We ran r2SCAN on epsilon-dititanium nitride and found that its ρ(300 K) for 8 nm × 8 nm wire (r2SCAN, SOC-corrected where applicable) is 18.5 μΩ cm, its Drude relaxation time at 300 K (r2SCAN, with any spin-orbit correction) is 13.7 fs, its phonon-limited resistivity at 77 K from the Ziman formula (r2SCAN, including any spin-orbit correction) is 1.46 μΩ cm, its plasma frequency (r2SCAN, with any SOC correction) is 3.95 eV, its phonon-limited TCR at 300 K (r2SCAN, including any SOC correction) is 0.451 % per K and its ρ_max/ρ_min over directions (r2SCAN, SOC-corrected where applicable) is 2.90.